Compound & Space group & Case & Theory & Static permittivity, as AMSET was given it & Polar phonon's effective energy [meV] \\
\hline
silicon sesquitelluride & Cm & temperature: 600, bands: hse06, carriers: electrons, doping: 19 & phonons at Γ and the response to a field (r²SCAN+rVV10) & 7.6 & 27 \\
AgGaAl2Sb2Te2 & P-4m2 & temperature: 900, bands: hse06, carriers: electrons, doping: 19 & phonons at Γ and the response to a field (r²SCAN+rVV10) & 11.4 & 27 \\
MgAs$_2$Te$_2$Se$_2$ & R-3m & temperature: 300, bands: hse06, carriers: electrons, doping: 19 & phonons at Γ and the response to a field (r²SCAN+rVV10) & 87.9 & 23 \\
LiZr$_2$Rh$_2$CuPbSn & R3m & temperature: 600, bands: hse06, carriers: holes, doping: 19 & phonons at Γ and the response to a field (r²SCAN+rVV10) & 39.4 & 20 \\
BeZnSb4 & P41 & temperature: 600, bands: hse06, carriers: electrons, doping: 19 & phonons at Γ and the response to a field (r²SCAN) & 12.9 & 19 \\
2H-molybdenum(IV) telluride & - & - & phonons at Γ and the response to a field (r²SCAN+D4) & 16.4 & 32 \\
Sr$_2$Mg$_2$Sb$_3$ & C2/m & - & phonons at Γ and the response to a field (r²SCAN+rVV10) & 15.5 & 20 \\
mercury(II) sulfide & Pnma & temperature: 900, bands: hse06, carriers: electrons, doping: 19 & phonons at Γ and the response to a field (r²SCAN+rVV10) & 23.3 & 19 \\
Li6Hf2Zr5TiNi8In6Pb2 & Cm & temperature: 300, bands: hse06, carriers: electrons, doping: 19 & phonons at Γ and the response to a field (r²SCAN) & 31.4 & 28 \\
BaCaCd$_2$Sn$_2$P$_4$ & R3m & temperature: 600, bands: hse06, carriers: holes, doping: 19 & phonons at Γ and the response to a field (r²SCAN) & 25.4 & 30 \\
Tl$_2$ZnSiTe$_4$ & I-42m & temperature: 900, bands: hse06, carriers: holes, doping: 19 & phonons at Γ and the response to a field (r²SCAN) & 32.4 & 8 \\
NaAlSn$_5$ & P1 & temperature: 900, bands: hse06, carriers: holes, doping: 19 & phonons at Γ and the response to a field (r²SCAN+rVV10) & 19.6 & 10 \\
bismuth copper selenium oxide & P4/nmm & - & phonons at Γ and the response to a field (r²SCAN) & 103.7 & 27 \\
Rb4ZnGa12Sb4P6 & I-43m & temperature: 600, bands: hse06, carriers: electrons, doping: 19 & phonons at Γ and the response to a field (r²SCAN) & 17.1 & 19 \\
KLi$_4$Mg$_2$Bi$_2$Sb & R3m & temperature: 600, bands: hse06, carriers: electrons, doping: 19 & phonons at Γ and the response to a field (r²SCAN+rVV10) & 17.1 & 24 \\
BiCdTeI$_3$ & P3m1 & temperature: 900, bands: hse06, carriers: electrons, doping: 19 & phonons at Γ and the response to a field (r²SCAN) & 16.7 & 15 \\
FeInGa$_2$ & P2$_1$/c & temperature: 300, bands: hse06, carriers: holes, doping: 19 & phonons at Γ and the response to a field (r²SCAN+rVV10) & 40.0 & 33 \\
TlBiTeSe & R3m & temperature: 300, bands: hse06, carriers: holes, doping: 19 & phonons at Γ and the response to a field (r²SCAN+rVV10) & 81.0 & 16 \\
Ge$_2$SeS & R3m & temperature: 600, bands: hse06, carriers: holes, doping: 19 & phonons at Γ and the response to a field (r²SCAN+rVV10) & 23.6 & 33 \\
NaYSnTe$_3$ & Imm2 & temperature: 600, bands: hse06, carriers: holes, doping: 19 & phonons at Γ and the response to a field (r²SCAN+rVV10) & 35.5 & 18 \\
Se$_{11}$S & C2 & - & phonons at Γ and the response to a field (r²SCAN+rVV10) & 11.0 & 17 \\
Hg2Ni3O8 & C2/m & temperature: 900, bands: hse06, carriers: electrons, doping: 19 & phonons at Γ and the response to a field (r²SCAN+U) & 15.8 & 33 \\
Na$_6$LaSb$_3$ & R-3m & temperature: 900, bands: hse06, carriers: electrons, doping: 19 & phonons at Γ and the response to a field (r²SCAN) & 23.8 & 18 \\
TlNbSe$_3$ & P2$_1$2$_1$2$_1$ & temperature: 600, bands: hse06, carriers: electrons, doping: 19 & phonons at Γ and the response to a field (r²SCAN+rVV10) & 39.8 & 13 \\